According to r2SCAN with HSE06 band edges, aluminum incorporated on the zinc sublattice in petedunnite (CaZnSi2O6) (growth conditions giving the lowest defect formation energy) has an E_f(q = +1, EF = E_VBM) of -3.42 eV and an E_f(q = -1, EF = E_VBM) of 7.71 eV. At the r2SCAN with HSE06 band edges level, a lanthanum self-interstitial in fergusonite lanthanum orthoniobate shows an E(3+/2+) - E_VBM of 3.52 eV and an E_CBM - E(3+/2+) of 1.84 eV. According to r2SCAN with HSE06 band edges, Ce on La's site in LaTmO3 (Pnma) (remark: 4f levels left out) has an E(+/0) - E_VBM of 2.88 eV, an E_CBM - E(+/0) of 3.57 eV, an E(0/-) - E_VBM of 5.67 eV and an E_CBM - E(0/-) of 0.78 eV. According to r2SCAN+rVV10 with HSE06 band edges, a tin-on-zirconium antisite in ZrSnF6 (P2/c) (remark: further charges may be stable) has an E(0/2-) - E_VBM of 2.82 eV and an E_CBM - E(0/2-) of 2.21 eV. At the r2SCAN+U level, the (001) surface of CaCrP2O7 (P-1) (ending in CaO over O) shows an outward relaxation of surface Ca atoms relative to the slab center of -0.74 angstrom and an outward relaxation of surface O atoms relative to the slab center of 0.02 angstrom. At the r²SCAN level, the Y3ScO6 (111) surface (Ia-3) (terminated by 3 O over 3 O and 3 O, from the bulk band edges) shows a valence band maximum below the vacuum level of 6.18 eV. At the r2SCAN+rVV10 level, La2NI2Br (C2/m) shows a convex hull distance ΔE_hull of 47 meV per atom, a cohesive energy of 4.88 eV/atom, a crystallographic density Dx of 5.52 g cm⁻³ and an energy of formation including the spin-orbit interaction of -1.934 eV/atom. According to r²SCAN, the monostrontium ruthenate (31-2) surface (C2/m) (terminated by SrRuO3 over SrRuO3) has an average surface stress (fxx + fyy)/2 (positive in tension) of 1.2 N/m.